monoclinic GaAl$_{2}$P$_{2}$Sb (No. 8) by r2SCAN+SOC → cell volume per atom 23.1 A^3/atom
tetragonal Ba$_{3}$Tm$_{2}$O$_{5}$Cl$_{2}$ (No. 139) by HISS (remark: doubtful) → computed maximum gap around the Fermi energy 5.721 eV
orthorhombic ZrGe(010) (No. 63), 15.1 Å thick by r²SCAN → avg. NN distance r$_{NN}$ 2.738 Å, distance between the top and bottom atomic planes of the slab 12.83 Å, minimum interatomic distance 2.699 Å
orthorhombic Ga$_{3}$AlP$_{2}$As$_{2}$ (No. 42), neutral As-on-P antisite defect, 32-atom simulation cell, with respect to the elemental phases by HSE06 (remark: doubtful: it includes the strain energy of another functional's geometry) → defect formation energy 0.14 eV